When isolated Ta(ads) on biaxially strained Cu(111) (ε = −3%, compressive) is calculated with transition-state theory on RPBE with r2SCAN+rVV10's prefactor (remark: not checked against measurements; only a scale, as the barrier is under 3 kT), the rate constant k_hop(25 °C) per path, easiest direction is 3.2e+11 s⁻¹, the rate constant k_hop(100 °C) per path, easiest direction is 4.3e+11 s⁻¹, the rate constant k_hop(250 °C) per path, easiest direction is 6.1e+11 s⁻¹ and the rate constant k_hop(400 °C) per path, easiest direction is 7.3e+11 s⁻¹.
We ran transition-state theory on r2SCAN+rVV10 on an isolated W adatom on W-doped Al(111) (25% substitution in the first layer) (remark: not checked against measurements; the adatom is partly embedded, or the surface buckles under it; the added element's arrangement is assumed; the prefactor is assumed, and may be tenfold off) and found that its rate constant k_hop(25 °C) per path, easiest direction is 1.1e-23 s⁻¹, its rate constant k_hop(100 °C) per path, easiest direction is 2.1e-16 s⁻¹, its rate constant k_hop(250 °C) per path, easiest direction is 4.6e-08 s⁻¹ and its rate constant k_hop(400 °C) per path, easiest direction is 0.0021 s⁻¹.